Computed values

Task: estimate the DFT-PBEsol result for As₂CdK₂Mg (#115).
Answer: mean atomic volume 26 Å3/atom